Calculated properties

At the r2SCAN meta-GGA level, Mn occupying a Ni site at the coincidence-site-lattice Σ7 (321)[-111] symmetric tilt boundary in CsCl-type NiAl (Ni substitutional site, 3.5 Å off the boundary plane, 1 solute/0.92 nm²) (remark: not checked against measurements) shows a segregation energy from a substitutional site in bulk NiAl (negative if bound) of -0.06 eV.